Simulation summary

crystal  space group  theory  result
Sr4Pd3Si  No. 25  r2SCAN  average Bader charge of Sr 1.31 e; average Bader charge of Pd -1.42 e; average Bader charge of Si -0.98 e
Ca4AuBiO  No. 107  r²SCAN+rVV10  ε′(633 nm) 6.2; imaginary dielectric function ε2(633 nm) 3.4
BaRuGe  No. 129  HSE06  calculated band-gap energy 0.00 eV
La2Mg12Ag7  No. 174  r2SCAN  5d-projected electron count per La site in the occupied bands 2.6; barycentre of the filled part of the La 5d band referenced to the Fermi energy -1.52 eV; 4f-projected electron count per La site in the occupied bands 0.1; barycentre of the filled part of the La 4f band referenced to the Fermi energy -1.36 eV; 4d-projected electron count per Ag site in the occupied bands 9.9; barycentre of the filled part of the Ag 4d band referenced to the Fermi energy -5.33 eV
Mg2TiIr5B2  P4/mbm  r2SCAN  volume-normalized absorption cross section of a small nanosphere in water (400–700 nm) 10 μm²/μm³; volume-normalized absorption cross section of a small nanosphere in water (700–1350 nm) 5.6 μm²/μm³
TaVW  No. 74  r2SCAN  second-order elastic constant C11 359 GPa; second-order elastic constant C12 168 GPa; second-order elastic constant C13 184 GPa; second-order elastic constant C22 428 GPa; second-order elastic constant C23 168 GPa; second-order elastic constant C33 369 GPa
Mg2ScPaN4  P2/m  r²SCAN+SOC  VB spin splitting 0.00 meV; linear-in-k valence-band spin-splitting parameter 0.00 eV Å; magnitude of the conduction-band spin splitting 0.00 meV; conduction-band spin-splitting coefficient α 0.00 eV Å
C9H11MnN9O2  No. 15  r²SCAN+rVV10  electric field gradient (EFG) Vzz at manganese nuclei 1.54 ×10²¹ V/m²; quadrupole asymmetry parameter for manganese 0.40; unsigned quadrupole coupling constant (QCC) of Mn 12.3 MHz; highest nuclear quadrupole resonance frequency of manganese 3.59 MHz; electric field gradient (EFG) Vzz at oxygen nuclei 19.8 ×10²¹ V/m²; quadrupole asymmetry parameter for oxygen 0.69
Rh4CuGa3  No. 166  r2SCAN  450 nm reflectance 51 %; 550 nm reflectance 49 %; 633 nm reflectance 49 %; 650 nm reflectance 51 %
CsKB2Br8  No. 147  r²SCAN+rVV10  conduction-band density-of-states effective mass 3.6 m₀; NC (300 K) 1.7e+20 cm^-3; energy difference between the first and second conduction bands 0.01 eV; effective mass of a hole (m*h) 7.5 m₀; valence band DOS mass 13 m₀; 300 K effective density of valence-band states NV 1.2e+21 cm^-3
Ca2Ru2Al  No. 71  r2SCAN  ε′(633 nm) -2.6; imaginary dielectric function ε2(633 nm) 20
Y3PdSi3  No. 12  r2SCAN  ε′(633 nm) 7.1; imaginary dielectric function ε2(633 nm) 14